[binary-encounter-Bethe (BEB) theory on Hartree-Fock orbitals with an ωB97M-V threshold] gaseous Si(NMe2)2, name: bis(dimethylamido)silicon (remark: not checked against measurements): total cross section for ionization by electron impact at 8 eV = 0.0584 Å², total cross section for ionization by electron impact at 10 eV = 0.690 Å², total cross section for ionization by electron impact at 12 eV = 1.68 Å², total cross section for ionization by electron impact at 15 eV = 3.28 Å², total cross section for ionization by electron impact at 20 eV = 7.14 Å², total cross section for ionization by electron impact at 30 eV = 13.0 Å²
[PBEsol (partly with r2SCAN force constants) + T-matrix and Boltzmann transport] diamond cubic Si (space group Fd-3m), interstitial N, neutral, 1 unpaired electron (remark: the same calculation in r2SCAN missed its lab check; leaves out scattering by the defect's spin or reorientation; from a small supercell, whose images affect the defect strongly): critical defect density n_c for a 10% loss of lattice thermal conductivity (LTC) at 300 K = 7.4e+18 per cm³, critical defect density n_c for a 50% loss of lattice thermal conductivity (LTC) at 300 K = 1.6e+20 per cm³
[DFT-HSE06] beta-Si3N4, Se_N defect, N site in a shell of 3 Si, mean radius 1.74 Å, charge states +1 and 0 with net moments of 0 μB and 1 μB respectively, the 0 state being metastable (remark: one charge is never the lowest (negative U); from an extrapolated curve; such barriers missed their lab check, and real ones can be far lower): electron capture barrier E_b (classical, CCD, initial charge state q = +1) = 0.00 eV, electron capture barrier from Marcus theory (initial charge state +1) = 0.01 eV, Marcus hole-capture barrier, q = 0 = 1.60 eV
[r2SCAN+rVV10 on rescaled r2SCAN geometries] Ni2Si (space group Pnma, orthorhombic), V_Si–C complex, nearest neighbors of C: 6 Ni (remark: not checked against measurements): ZPE-uncorrected E_bind(C_i–vacancy) with attraction taken as positive = 1.51 eV, zero-point-corrected vacancy binding energy E_bind of interstitial C (ZPE from r2SCAN, positive when binding is favorable) = 1.55 eV